Calculated properties

Compound & Symmetry & System & Functional & Remark & Result \\
\hline
Ti2Ru & P4/mmm & - & DFT (r2SCAN) & - & phonon-limited basal-plane resistivity at 300 K 37.64 μΩ·cm; c-axis electron-phonon resistivity at 300 K 73.76 μΩ·cm; electron-phonon coupling constant λ 0.853; electron MFP at 300 K 3.756 nm \\
ordered Sn$_{0.5}$Ge$_{1.5}$C & P3m1 & at 7.5 gigapascals & DFT (r2SCAN) & - & near-Fermi-level density of states (DOS, window half-width ≈ 0.2 eV) 0.132 states/eV per atom \\
CuAg$_{2}$Co & P4/mmm & - & DFT (r2SCAN) & - & mass density 9.729 g/cc; avg. NN distance r$_{NN}$ 2.716 Å; lattice parameter a 2.736 Å; cell parameter along the c axis 7.712 Å; ⟨d⟩ from the Ag site to its 12 NNs 2.733 Å \\
Pd9AlSn2 & P-3m1 & - & hybrid DFT (HSE06) & - & polycrystalline longitudinal elastic wave velocity v$_{l}$ 4.708 km/s; shear sound speed (polycrystalline) 2.264 km/s; Debye temperature derived from elastic moduli 303.8 K \\
PtZrSe$_{3}$Te & P3m1 & - & HISS & doubtful & calculated direct band gap 1.016 eV \\
Rh8PdPt & P4/m & - & r2SCAN+SOC & - & near-Fermi-level density of states (DOS, window half-width ≈ 0.2 eV) 1.425 states/eV per atom \\
K$_{2}$HSI & P2$_{1}$/m & - & DFT (LDA) & - & volume 27.7 A^3/atom \\
ordered Zn$_{0.25}$Cd$_{0.75}$O & P$\bar{4}$3m & - & PET-MAD-S 1.6 (machine-learned potential) & - & enthalpy of mixing ΔH$_{mix}$ from the F$\bar{4}$3m end members ZnO and CdO 8.731 meV/atom \\